DFT results

[r2SCAN+D3(BJ)] ordered Hf0.5Ti0.5V3 in P4mm, no. 99, 1/1 superlattice: volume per atom = 14.5 A^3/atom
[PET-MAD-S 1.6 (machine-learned potential)] ordered LaGe0.25Si0.75 in Pmm2, no. 25: volume per atom = 25.8 A^3/atom
[r²SCAN] CHf2 in Fd-3m, no. 227: volume per atom = 16.4 A^3/atom
[r²SCAN] CaGeNi2Si in P4/nmm, no. 129: volume per atom = 15.5 A^3/atom
[PBEsol] ordered Mg0.5Zn0.5SnSb2 in I-4, no. 82, 1/1 superlattice: volume per atom = 32.7 A^3/atom
[MACE-MPA-0 (machine-learned potential)] Nb5RuSi2 in P-4m2, no. 115: volume per atom = 16.2 A^3/atom
[HSE12s] Ge2Y in P6/mmm, no. 191: volume per atom = 21.5 A^3/atom
[PET-OMat-S (machine-learned potential)] CuAgCd10 in P4/mmm, 1 + 1 superlattice: volume per atom = 21.0 A^3/atom
[r²SCAN] B2TiV in Amm2, no. 38, 1/1 superlattice: volume per atom = 9.8 A^3/atom
[PBEsol] HfLuMnNi2 in Pmmn, no. 59, 2/2 superlattice: volume per atom = 15.8 A^3/atom
[EAM (force field)] Ag2AuPt in R-3m, no. 166, 2/2 superlattice: volume per atom = 16.0 A^3/atom
[PET-OMat-S (machine-learned potential)] GeIr2NbSiTi in P-6m2, no. 187, 2/2 superlattice: volume per atom = 15.2 A^3/atom